| crystal | symmetry | case | functional | remark | result |
|---|---|---|---|---|---|
| monoclinic Cd2Hg2S3Te | No. 6 | - | r2SCAN0 | - | calculated widest gap near the Fermi level 1.347 eV; calculated gap between filled and empty levels 1.347 eV |
| rhombohedral LiLuTe2 | No. 166 | (11-20) surface plane, d_slab = 10.5 Å | HSE06 | - | calculated smallest direct gap 1.748 eV |
| orthorhombic osmium disilicide | No. 64 | (110) surface plane, d_slab = 9.5 Å | r2SCAN | doubtful | work function 4.89 eV |
| triclinic Ag2AuIn2Sb2 | No. 2 | - | MS0 | doubtful: it includes the strain energy of another functional's geometry | energy of mixing from Au3In2Sb2 and Ag3In2Sb2 in the C2/m structure -6.812 meV/atom |
| orthorhombic Ga2STe2 | No. 44 | neutral S-on-Te antisite defect (STe), calculated in a cell of 35 atoms | M11 | - | calculated widest gap near the Fermi level 6.813 eV; calculated gap between filled and empty levels 6.813 eV |
| CsYbS2 | P63/mmc | Se substituting for S, 1 in 16 | optB86b-vdW | doubtful: it includes the strain energy of another functional's geometry | substitution energy 0.58 eV |
| orthorhombic UCdO4 | No. 65 | (010) surface plane, d_slab = 14.1 Å | r2SCAN | - | electron affinity 4.92 eV |
| tetragonal FeCo2PtNi4 | No. 99 | neutral Pt-on-Co antisite defect (PtCo), calculated in a cell of 32 atoms | PBEsol | - | density of states within about 0.4 eV of the Fermi level 1.087 states/eV per atom; spin polarisation near the Fermi level -45.40 %; net spin moment of the cell 34.37 μB; largest spin moment on one atom 2.745 μB |
| monoclinic CdSn5Se6 | No. 12 | neutral Se-on-Sn antisite defect (SeSn) (site 3 of 3), supercell size: 36 atoms, reference: pure elements | r2SCAN+rVV10 | - | defect formation energy 1.13 eV |
| tetragonal Cd4SSeTe2 | No. 121 | substitutional As impurity at the Se site (AsSe), 1-in-4 replacement | EV93 | - | net spin moment of the cell 0.997 μB; largest spin moment on one atom 0.254 μB |
| rhombohedral Pd3In2S2 | No. 166 | neutral interstitial O atom (O_i), supercell size: 28 atoms, reference: pure elements | MS-B86bl | doubtful: it includes the strain energy of another functional's geometry | defect formation energy 0.11 eV |
| orthorhombic SrGa2Al | No. 62 | (110) surface plane, d_slab = 9.1 Å | r2SCAN | - | surface energy 0.94 J/m² |
| Ga5Al7 | C2/m | neutral Al vacancy (next to 6 Al and 6 Ga), 36-atom cell, Al-rich | HSE06 | doubtful: it includes the strain energy of another functional's geometry | defect formation energy 0.18 eV |
| orthorhombic Ti3InN | No. 65 | - | r2SCAN | - | lattice constant a 8.448 Å; lattice constant b 11.70 Å; lattice constant c 3.088 Å |
| orthorhombic V11Co | No. 71 | - | r2SCAN+rVV10 | - | density of states within about 0.4 eV of the Fermi level 1.219 states/eV per atom |
| BaGeOsO6 | P312 | (11-20) surface, 5.2 Å film | PBEsol | - | surface energy 0.36 J/m² |